Calculations on Lu2 O6 Pt1 Zn1 (C2/m, #12) (cell parameters taken from La2ZnPtO6) with HSE12s yield a computed bandgap of 3.44 eV.
Calculations on silver perrhenate (AgReO4) (I4_1cd, #110) with PBE0 (remark: doubtful: the cell isn't fully relaxed) yield a computed bandgap of 5.11 eV.
Calculations on C10F22 (P-1) with r2SCAN+D3(BJ) yield a computed bandgap of 6.25 eV.
Measurements on SnSe (Pnma) find a band gap of 0.9 eV (indirect). Calculations on tin selenide (SnSe) (I4/m, #87) with PBEsol yield a computed bandgap of 0.60 eV.
Calculations on C6H6N2O2Te (P-1) with HSE06+D3(BJ) yield a computed bandgap of 3.06 eV.
Calculations on Al2 C6 Cl10 N2 S4 (P-1, #2) (uniaxial strain ∥ [001]: -2%) with HSE06+D3 yield a computed bandgap of 1.49 eV.
Calculations on YIn5AlN7 (R3m) (+1% biaxial strain in the (0001) plane) with PBEsol yield a computed bandgap of 0.66 eV.
As measured, PtS2 (P-3m1) has a band gap of 0.95 eV (layer-type structure). With HSE06+D3, we obtain for 1T-platinum disulfide a computed bandgap of 1.33 eV.
With AM05, we obtain for Ba1 Ge1 Ir1 (P4/nmm, #129) a computed bandgap of 0.00 eV.
With PBEsol, we obtain for Al1 In1 O6 W1 (P-31c, #163) (biaxial ε∥ = +2.4%, (11-20) plane) a computed bandgap of 2.44 eV.
Calculations on InAl5N6 (P3m1) with GW (G0W0 from PBE) yield a computed bandgap of 2.70 eV.
Calculations on Al4 Co5 Ni1 Ti2 (I4/mmm, #139) ([001] axis strained by +1.5%, remaining dimensions unchanged) with HSE06 yield a computed bandgap of 0.00 eV.
With PBEsol, we obtain for Bi2 O6 S1 (Cmce, #64) a computed bandgap of 1.09 eV.
Calculations on Bi1 Ca2 O6 Sn1 (R3, #146) with r2SCAN yield a computed bandgap of 0.00 eV.
Experimentally, Nb2O5 (phase not stated) has a band gap of 3.4 eV (n-type). With DD-r2SCANH, we obtain for R-niobium pentoxide (C2/m, #12) a computed bandgap of 4.64 eV.
Calculations on Ga1 Pd6 Zr1 (Amm2, #38) with r2SCAN yield a computed bandgap of 0.00 eV.